Calculated properties

Crystal & Symmetry & System & Functional & Remark & Formation energy [eV] \\
\hline
alpha-Hf & - & neutral B interstitial (B_i), supercell size: 36 atoms, reference: pure elements & PET-OMat-S (machine-learned potential) & - & -0.3 \\
MoSi4C5 & No. 156 & neutral C-site vacancy (VC) (site 5 of 5), supercell size: 40 atoms, reference: pure elements & LDA & doubtful: it includes the strain energy of another functional's geometry & 0.9 \\
InAlSb2 & Pmn21 & neutral Sb-on-Al antisite, 32-atom cell, from the pure elements & GGA-PBEsol & - & 1.4 \\
CuLi2O2 & No. 71 & neutral Cu-site vacancy (VCu), supercell size: 25 atoms, reference: pure elements & rSCAN & doubtful: it includes the strain energy of another functional's geometry & 1.2 \\
HgCd5S3Te3 & No. 6 & neutral Cd-site vacancy (VCd) (site 2 of 5), supercell size: 24 atoms, reference: pure elements & PET-OMAD-S (machine-learned potential) & - & 2.2 \\
GaBP2 & No. 160 & neutral Ga-site vacancy (VGa), supercell size: 28 atoms, reference: pure elements & PBEsol+D3 & doubtful: it includes the strain energy of another functional's geometry & 1.6 \\
Ba4Nb2O9 & P63/m & neutral Ba vacancy (site 3 of 3), 30-atom cell, from the pure elements & SevenNet-0 (machine-learned potential) & - & 7.4 \\
SnSi2Ge3 & P3m1 & neutral Si-on-Ge antisite (next to 3 Si and 1 Sn), 24-atom cell, from the pure elements & GGA-PBEsol & - & 0.1 \\
WTaS4 & No. 164 & neutral S-site vacancy (VS) (site 1 of 4), supercell size: 36 atoms, reference: pure elements & MACE-MPA-0 (machine-learned potential) & doubtful: it includes the strain energy of another functional's geometry & 2.3 \\
GaInN2 & No. 156 & neutral In-site vacancy (VIn) (site 1 of 3), supercell size: 36 atoms, reference: pure elements & GGA-PBEsol & - & 6.2 \\
AlGa7As8 & No. 6 & neutral As-site vacancy (VAs) (site 6 of 6), supercell size: 32 atoms, reference: pure elements & r²SCAN & - & 3.8 \\
A15 Nb3Ge & - & neutral C interstitial (C_i), Nb-rich case, periodic cell with 32 atoms & PET-OMat-S (machine-learned potential) & - & 1.4 \\